Computed values

SrYAu₂Al₂ (Pmn2₁)
functional: r²SCAN
average distance from Y to its 16 nearest neighbors: 3.401 Å